| compound | symmetry | system | method | result |
|---|---|---|---|---|
| rhombohedral Al2 B1 Ga4 P7 | R3m | v_Ga× (site 3 of 4), simulation box of 56 atoms | SOGGA | largest local spin magnetic moment μ_spin 0.192 μ_B |
| monoclinic Cd1 Pb4 Te5 | C2/m | (100) face, 15.4 Å slab | HSE06 hybrid DFT | CBM depth below vacuum 3.8 eV |